Calculated properties

* graphitic ZnO: r2SCAN meta-GGA formation energy -1.57 eV per atom; vs measured: ZnO (zincite, P63mc): formation enthalpy = -83.7 kcal/mol (298 K)
* Fe9Ni2Pt5 (P4/mmm), double counting: fixed, kelvin: 600: r2SCAN+DMFT at 600 K with a fixed double counting magnetic ions' share of the states at the poorer edge of the gap by DMFT, taken as 0 if there is no gap or a wide band sets it 0.00 %
* Li2FeIn2O5 (Cm): r2SCAN+U (remark: the magnetic order is undecided) largest atomic moment 3.46 μB, magnetisation 0.00 T, lead of parallel spins over the best other order -1 meV per magnetic atom
* In4C3PH11F12 (Cm): HSE06 hybrid DFT theoretical band gap 3.75 eV
* Fe3InO6 (Pc): r2SCAN meta-GGA shear modulus 76 GPa, Young's modulus 203 GPa
* Mo4Si (P-4m2): r2SCAN meta-GGA magnetic moment 0.00 μB per atom
* CoPd6AuSe4S4 (P-4), (111) surface plane: DFT (PBEsol) surface energy 0.68 J/m²
* MgAl2O4 (I-42d): r2SCAN meta-GGA density 3.06 g/cm³, energy above competing phases 89 meV/atom, cohesive energy 6.06 eV/atom; vs measured: MgAl2O4 (Fd-3m): cohesive energy = 6.101 eV per atom; MgAl2O4 (spinel, Fd-3m): density = 3.58 g/cm³